Computed values

ScNbSi2 (Pmn2_1) by DFT (PBE) => volume 17 Å³ per atom
Zn4SSe2Te (I-42m) by MACE-MPA-0 (machine-learned potential) => bulk modulus 56 GPa
V6NiSi (P-4m2), superlattice with a 2 + 2 repeat by MACE-MPA-0 (machine-learned potential) => volume 13 Å³ per atom
GaS, sheet by PBE+D3 => ionization potential 6.2 eV
FeCoPd2B4 (Pm) by vdW-DF-cx (remark: doubtful: it includes the strain energy of another functional's geometry) => formation energy -0.2 eV per atom
VCoCuAl (P4mm) by r2SCAN meta-GGA (remark: doubtful: it includes the strain energy of another functional's geometry) => formation energy -0.2 eV per atom
delafossite ScAgO2 by SevenNet-0 (machine-learned potential) => volume 14 Å³ per atom
Cd3SSeTe (Cm) by DFT (PBE) (remark: doubtful) => hole mass (harmonic mean over directions) 0.153 m_e